Simulation summary

| formula | symmetry | case | method | remark | E_vac − E_CBM [eV] |
|---|---|---|---|---|---|
| BaSrSi | Pnma | (100) surface, 16.8 Å film | SG4 | - | 1.6 |
| SnAs | - | 2D form | mBEEF | - | 4.3 |
| YSc4N5 (100) surface | C2/m, No. 12 | 13.9 Å film | GGA-PBEsol | - | 3.6 |
| Te2Se | P63mc, No. 186 | 2D form, 1 layer | LDA | doubtful | 5.3 |
| Ba5SnS6 (010) surface | C2/m, No. 12 | 6.6 Å film | SCAN+rVV10 | - | 1.8 |
| Sc3NO3 | P21/m | (010) surface, 4.7 Å film | r²SCAN | - | 2.7 |
| Sb4S3Te3 | P2/m, No. 10 | 2D form, 3 layers | rVV10 | doubtful: the cells may differ in a second way, such as a distortion that only some of them made, so their differences needn't come from the stated change | 5.1 |
| Cs2PbCl2Br2 (100) surface | I4/mmm, No. 139 | 14.0 Å film | r²SCAN | - | 2.3 |